DFT results

TaW6 [C2/m], -1.2% biaxial strain in the (001) plane
functional: CHGNet 0.3.0 (machine-learned potential)
E_strain: 2.777 meV per atom
mean in-plane normal stress in the tension-positive convention: -2.205 GPa